{"compound": "Pb2CdSeTe2", "space_group": "C2/m", "system": "(110) surface, 8.3 Å film", "method": "HISS", "ionization energy [eV]": 5.29}
{"compound": "Li2BaSrSb2", "space_group": "P-3m1", "method": "DFT-HSE06", "theoretical smallest direct gap [eV]": 1.547, "hole mass (harmonic mean over directions) [m_e]": 0.214}
{"compound": "CrTe2I", "space_group": "C2/m", "method": "PBEsol+DMFT", "largest lasting moment of a d shell in the paramagnet [μB]": 3.478, "largest instantaneous moment of a d shell [μB]": 3.677}
{"compound": "W2S3Te", "space_group": "P3m1", "system": "P substituting for S (site 2 of 6), 1 in 18", "method": "SCAN", "remark": "doubtful: it includes the strain energy of another functional's geometry", "substitution energy [eV]": 1.52}